First-principles data

bismuth-IV, biaxially strained by -1% in the (001) plane | DFT (PBE) | longest Bi–neighbour distance in the first coordination sphere: 3.753 Å | (001) out-of-plane strain: 0.859 %
Bi<sub>4</sub>AsO<sub>4</sub>Br (No. 12), under 1 GPa | DFT (PBE) | longest Bi–neighbour distance in the first coordination sphere: 2.425 Å | volume change: -2.157 %
In<sub>2</sub>SbBi (No. 11), biaxially strained by +2.4% in the (001) plane | DFT (PBEsol) | longest Bi–neighbour distance in the first coordination sphere: 3.113 Å | (001) out-of-plane strain: -2.656 %
In<sub>2</sub>Al<sub>2</sub>PBi<sub>3</sub> (No. 25) | DFT (PBEsol) | longest Bi–neighbour distance in the first coordination sphere: 2.876 Å
GeBiSbTe4 (P2), -2.4% biaxial strain in the (001) plane | DFT (PBE) | longest Bi–neighbour distance in the first coordination sphere: 3.394 Å | (001) out-of-plane strain: 2.196 %
polarite (BiPd), uniaxially strained by +1.5% along [100] | DFT (PBE) | longest Bi–neighbour distance in the first coordination sphere: 3.260 Å | ⟨ε<sub>⊥</sub>⟩: -0.639 %
Ni3Sn2Bi2 (Cm), at 3 GPa | DFT (PBEsol) | longest Bi–neighbour distance in the first coordination sphere: 2.776 Å | volume change: -2.731 %
Bi2Se3 (Pnma), -2% biaxial strain in the (100) plane | PBE+D3(BJ) | longest Bi–neighbour distance in the first coordination sphere: 3.400 Å | (100) out-of-plane strain: 2.092 %